Simulation summary

Q: What does r²SCAN+rVV10 give for Mn4CoIr3Si4 (space group Pm) (remark: doubtful: it includes the strain energy of another functional's geometry)?
A: The energy of mixing from MnCoSi and MnIrSi in the Pnma structure is 6.489 meV/atom.

Q: What does DFT-PBEsol give for CoIrMn$_{2}$Si$_{2}$ (space group #26) (remark: doubtful: it includes the strain energy of another functional's geometry)?
A: The energy of mixing from MnCoSi and MnIrSi in the Pnma structure is 13.24 meV/atom.